Computed values

Crystal & Space group & Case & Theory & Remark & Isotropic ⁷³Ge hyperfine constant [MHz] & Anisotropic ⁷³Ge hyperfine coupling constant b (A∥ = a + 2b) [MHz] \\
\hline
diamond-cubic Ge & Fd-3m & interstitial Ti, at the measured lattice, charge +1, spin 3/2, about Td symmetry, nucleus: Ge with 4 Ge at 2.45 Å, 6.19 Å from the atom with the most spin, mean of 12 alike & PBEsol on HSE06 geometries & the isotropic part lacks core polarization & -2.22 & -0.06 \\
rutile GeO2 & P42/mnm & Ga on Ge's site next to a vacancy of O, charge 0, spin 1/2, about Cs symmetry, nucleus: Ge with 5 O at 1.86 to 1.93 Å, with the most spin & DD-PBE0 on HSE06 geometries & this charge is never the stable one; the isotropic part lacks core polarization & -435 & -11.9 \\